First-principles data

Calculations on the double perovskite La$_2$ZnPtO$_6$ (010) surface (5.7 Å film) with vdW-DF yield a work function of 4.99 eV.
With N12, we obtain for the monoclinic TiMo$_8$ (010) surface (C2/m) (4.4 Å film) a work function of 4.15 eV.
With HSE06, we obtain for the monoclinic Mg$_5$Pt$_2$ (001) surface (C2/c) (3.7 Å film) a work function of 2.81 eV.
With WC, we obtain for the (110) surface of TiMnRuAl (F-43m) (4.2 Å film) (remark: doubtful) a work function of 4.20 eV.
With BEEF-vdW, we obtain for a (110) film of SrCaAg2 (about 11 Å thick) a work function of 2.86 eV.
With rMS-RPBEl, we obtain for the cubic LaYInGa (110) surface (F$\bar{4}$3m) (10.5 Å film) a work function of 3.01 eV.
With HSE06, we obtain for the (001) surface of Ti6CO2 (Pnnm) (13.3 Å film) a work function of 3.05 eV.
With HSE06, we obtain for the (11-20) surface of V3Mo2 (R-3m) (6.3 Å film) a work function of 4.78 eV.
With LDA, we obtain for the orthorhombic SrAg$_2$GaSn (010) surface (Imm2) (9.0 Å film) a work function of 3.92 eV.
Calculations on the orthorhombic SrCaPdGa (010) surface (Amm2) (10.9 Å film) with r²SCAN+SOC yield a work function of 2.97 eV.
With PBEsol, we obtain for the (010) surface plane of orthorhombic TiSi (titanium monosilicide) (Cmcm) (9.3 Å film) a work function of 3.56 eV.
With PBEsol, we obtain for a (10-10) film of WCr2 (about 8 Å thick, with Fe for the outermost Cr) a work function of 4.71 eV.